Computed values

According to transition-state theory on r²SCAN+rVV10, (2,4-dimethylpentadienyl)(ethylcyclopentadienyl)ruthenium adsorbed on a full inhibitor layer of aniline (bound by aniline → C6H6N* + ½ H2; 1.9 per nm²) on bare ruthenium(0001) (supercell area of 1.57 nm²) (remark: not checked against measurements; with estimated vibrations) has an Arrhenius desorption activation energy of the intact molecule at 250 °C of 0.98 eV, a log₁₀ of the Arrhenius prefactor for desorption of the intact molecule, in s⁻¹, at 250 °C of 18.9, a log10 of the rate coefficient for molecular desorption in s⁻¹ at 150 °C of 7.2, a log10 of the rate coefficient for molecular desorption in s⁻¹ at 250 °C of 9.5 and a log10 of the rate coefficient for molecular desorption in s⁻¹ at 350 °C of 11.0.
At the optB88-vdW//r²SCAN+rVV10 level, Mo(CO)6 adsorbed on Si(100)(2×1) saturated with one OH/H pair per dimer (all OH on one side of the row) (supercell area of 1.18 nm²) (remark: not checked against measurements) shows an E$_{ads}$ of the molecule (negative = bound) of -0.61 eV.
At the r2SCAN meta-GGA level, an O atom (of a hydroxyl; neighbours Ga at 1.93 Å (which has 3 O), In at 2.09 Å (5 O), In at 2.62 Å (6 O); H at 1.012 Å; 1.01 Å from the defect) at interstitial H (charge -1; as a hydroxyl; nearest metals Ga at 2.5 Å, In at 2.6 Å, In at 2.8 Å, In at 2.8 Å and In at 3.1 Å) in low-density a-InGaZnO$_4$ (ρ = 5.24 g/cm³) (remark: such values missed their lab check; a learned potential made the glass; metals trap two of the electrons, and in HSE06 such forms are almost never as stable as charge +1) shows an oxygen-17 quadrupolar coupling C_Q of 5.12 MHz and a η (EFG) of 0.65.
At the PBEsol on r²SCAN geometries level, lithium interstitial in amorphous WN (inserted into the largest voids, then relaxed, average over sites) (remark: the same calculation in r2SCAN missed its lab check; a learned potential made the glass; single hops understate the barrier to diffusion) shows a min E$_m$ (single hop) of 1.63 eV and a solution energy at the saddle point of the lowest-barrier hop, relative to bulk Li of 0.37 eV.